crystal	symmetry	case	theory	remark	result
Li16Ta2ON8	R-3	(0001) surface, ending in 3 Li over 3 N	r²SCAN	-	surface LUMO depth below the bulk conduction band minimum 1.28 eV; isotropic part of the surface stress tensor (positive for tension) 1.3 N/m
bixbyite Sc₂O₃	-	lithium interstitial migration, singly positive	RPA+ on HSE06's orbitals	this method missed its lab check	migration barrier in all three dimensions 0.54 eV
BiScTe₃	R3m, No. 160	zirconium substituting for scandium	r²SCAN+rVV10 with HSE06 band edges	-	unpaired-spin count for q = +1 0.00; unpaired-spin count for q = 0 1
Mg₂BrCl₃	R3̄m, No. 166	sulfur substituting for chlorine	DD-RSH-CAM	further charges may be stable	(+3/+1) defect level above the top of the valence band 1.86 eV; (+3/+1) defect level below the bottom of the conduction band 6.56 eV; (+1/0) defect level above the top of the valence band 2.36 eV; (+1/0) defect level below the bottom of the conduction band 6.06 eV; (0/−1) defect level above the top of the valence band 3.71 eV; (0/−1) defect level below the bottom of the conduction band 4.70 eV